Computed values

compound & space group & method & result \\
\hline
Zn$_3$InAlO$_6$ & R3m, rhombohedral & Boltzmann equation in r²SCAN & off-diagonal share of the lattice thermal conductivity at 300 K from r2SCAN Boltzmann transport 0.89 %; r2SCAN Boltzmann-transport lattice thermal conductivity anisotropy (highest/lowest direction) at 300 K 2.04; lowest directional κ$_L$ at 300 K (r2SCAN) 15.0 W/(m K); ⟨Γ/ω⟩ (phonon BTE, r2SCAN, 300 K) 1.02 %; average κ$_L$ at 300 K (BTE, r2SCAN) 25.37 W/(m K) \\
AgMg$_2$AlTe$_4$ & I$\bar{4}$2m, tetragonal & Boltzmann equation in r²SCAN & off-diagonal share of the lattice thermal conductivity at 300 K from r2SCAN Boltzmann transport 2.45 %; r2SCAN Boltzmann-transport lattice thermal conductivity anisotropy (highest/lowest direction) at 300 K 1.00; minimum principal component of κ$_{ph}$(300 K) from the BTE at the r²SCAN level 2.91 W/(m K); ⟨Γ/ω⟩ (phonon BTE, r2SCAN, 300 K) 1.53 %; r2SCAN direction-averaged lattice thermal conductivity κ$_L$ at 300 K 2.91 W/(m K) \\